crystal; symmetry; case; theory; result
orthorhombic Hf3ZrO8; #38; uniaxial strain ∥ [001]: -1%; r2SCAN; "longest distance from Zr to its first shell of neighbours 2.075 Å; mean transverse strain 0.106 %"
ZrTi3O8; Cmmm; -2.4% biaxial strain in the (010) plane; PBE; "longest distance from Zr to its first shell of neighbours 2.107 Å; strain normal to the (010) plane 0.795 %"
monoclinic HfZrCoP; #11; uniaxial strain ∥ [100]: -0.75%; PBE; "longest distance from Zr to its first shell of neighbours 2.845 Å; mean transverse strain 0.221 %"
orthorhombic Zr3MoN4; #65; -; PBEsol; longest distance from Zr to its first shell of neighbours 2.243 Å
monoclinic ZrGeSi2O8; #5; (100) biaxial strain, ε = -3%; PBEsol; "longest distance from Zr to its first shell of neighbours 1.948 Å; strain normal to the (100) plane -0.377 %"
monoclinic ZrSnAs2I2; #10; (100) biaxial strain, ε = +2%; PBE+D3(BJ); "longest distance from Zr to its first shell of neighbours 2.915 Å; strain normal to the (100) plane -2.602 %"
HfZr2TiO8; Pm; +3.6% uniaxial strain along [100]; PBEsol; "longest distance from Zr to its first shell of neighbours 2.111 Å; mean transverse strain -1.585 %"
monoclinic Zr2TaTiSi4; #6; uniaxial strain ∥ [100]: +2%; PBEsol; "longest distance from Zr to its first shell of neighbours 2.929 Å; mean transverse strain -0.473 %"
orthorhombic ZrTiGe2; #38; -; LDA; longest distance from Zr to its first shell of neighbours 3.206 Å
Hf3Zr2C4N; Cm; -2% biaxial strain in the (100) plane; PBEsol; "longest distance from Zr to its first shell of neighbours 2.324 Å; strain normal to the (100) plane 1.045 %"
orthorhombic PbZrO3; #38; (010) biaxial strain, ε = +1.6%; r2SCAN; "longest distance from Zr to its first shell of neighbours 2.227 Å; strain normal to the (010) plane -1.199 %"
orthorhombic ZrTi3Si2Ge2; #25; under an applied pressure of 12 GPa; PBE; "longest distance from Zr to its first shell of neighbours 2.896 Å; change in volume -9.352 %"
monoclinic Bi2ZrWO8; #5; (010) biaxial strain, ε = +2.4%; PBEsol; "longest distance from Zr to its first shell of neighbours 2.283 Å; strain normal to the (010) plane -2.087 %"
MnP-type ZrTe; Pnma; -0.5% uniaxial strain along [100]; PBE; "longest distance from Zr to its first shell of neighbours 3.255 Å; mean transverse strain 0.212 %"
orthorhombic ZrPtSi2; #31; (001) biaxial strain, ε = +1.5%; PBEsol; "longest distance from Zr to its first shell of neighbours 3.567 Å; strain normal to the (001) plane -1.299 %"
monoclinic ZrW2MoN4; #10; uniaxial strain ∥ [100]: +1.6%; PBEsol; "longest distance from Zr to its first shell of neighbours 2.261 Å; mean transverse strain -0.438 %"
monoclinic ZrGe3Si2N8; #5; (001) biaxial strain, ε = +3%; PBEsol; "longest distance from Zr to its first shell of neighbours 2.059 Å; strain normal to the (001) plane -1.754 %"
orthorhombic ZrTi2MoSi8; #21; uniaxial strain ∥ [001]: -1.2%; PBE; "longest distance from Zr to its first shell of neighbours 2.862 Å; mean transverse strain 0.193 %"
orthorhombic HfZr2GeO8; #38; under an applied pressure of 3 GPa; r2SCAN; "longest distance from Zr to its first shell of neighbours 2.054 Å; change in volume -1.687 %"
ZrO2; Pbcn; -; PBEsol; longest distance from Zr to its first shell of neighbours 2.175 Å
orthorhombic HfZrO4; #59; (001) biaxial strain, ε = +1%; PBEsol; "longest distance from Zr to its first shell of neighbours 2.082 Å; strain normal to the (001) plane -0.396 %"
orthorhombic ZrTiO4; #18; -; PBE; longest distance from Zr to its first shell of neighbours 2.235 Å
orthorhombic Hf3ZrN4; #65; uniaxial strain ∥ [001]: +0.5%; PBE; "longest distance from Zr to its first shell of neighbours 2.312 Å; mean transverse strain -0.140 %"
BaPbZr2O6; Pmm2; -1.6% uniaxial strain along [001]; PBEsol; "longest distance from Zr to its first shell of neighbours 2.133 Å; mean transverse strain 0.425 %"
monoclinic BaZrFe4P4; #12; (100) biaxial strain, ε = +0.8%; PBE; "longest distance from Zr to its first shell of neighbours 3.119 Å; strain normal to the (100) plane -1.234 %"
orthorhombic Pb5Hf4ZrO15; #35; (001) biaxial strain, ε = +1%; PBE; "longest distance from Zr to its first shell of neighbours 2.222 Å; strain normal to the (001) plane -0.939 %"
ZrNiSi2; Pmc21; +1.5% biaxial strain in the (100) plane; r2SCAN; "longest distance from Zr to its first shell of neighbours 3.136 Å; strain normal to the (100) plane -1.508 %"
monoclinic HfZr2N3; #12; uniaxial strain ∥ [001]: -3%; r2SCAN; "longest distance from Zr to its first shell of neighbours 2.335 Å; mean transverse strain 0.842 %"
monoclinic HfZrTi2Si4; #6; (010) biaxial strain, ε = +1%; PBEsol; "longest distance from Zr to its first shell of neighbours 2.936 Å; strain normal to the (010) plane -0.752 %"
orthorhombic ZrPtSi4; #38; under an applied pressure of 12 GPa; PBEsol; "longest distance from Zr to its first shell of neighbours 2.736 Å; change in volume -7.171 %"
monoclinic BaSc2ZrS4; #12; (001) biaxial strain, ε = +1.5%; PBE; "longest distance from Zr to its first shell of neighbours 2.725 Å; strain normal to the (001) plane -1.444 %"
monoclinic ZrI4; #13; uniaxial strain ∥ [100]: -2.4%; PBE+D3(BJ); "longest distance from Zr to its first shell of neighbours 3.030 Å; mean transverse strain 0.748 %"